Simulation summary

C10H11F3O2S [P21] by hybrid DFT (HSE06) -> calculated band gap 4.7 eV
Co₃SnTe₅ [P2/m] by hybrid DFT (HSE06) -> calculated band gap 0.0 eV
CsBiSnBr₆ [P312] by hybrid DFT (HSE06) -> calculated band gap 3.2 eV
C₁₄H₁₄CuN₄O₆ [P-1] by hybrid DFT (HSE06) -> calculated band gap 2.6 eV
Ni₈GaB₂ [C2/m] by DFT (r2SCAN) -> calculated band gap 0.0 eV
CaVSbO₆ [P-31c] by hybrid DFT (HSE06) -> calculated band gap 3.2 eV
Ba5Al2As6 [Pbam] by r2SCAN+rVV10 -> calculated band gap 0.3 eV
Cu₃InCr₈S₁₆ [R3m] by hybrid DFT (HSE06) -> calculated band gap 0.0 eV